DFT results

| Compound | Space group | Theory | Heat of formation [eV/atom] |
|---|---|---|---|
| monoclinic Zr2PdSi2 | C2/m | SevenNet-0 (machine-learned potential) | -0.93 |
| trigonal WReSeTe3 | P3m1 | rev-vdW-DF2 | -0.01 |
| Fe2PtPdNi4 | Pmm2 | PBEsol | -0.09 |
| orthorhombic Al3P2Sb | Immm | LDA | -0.23 |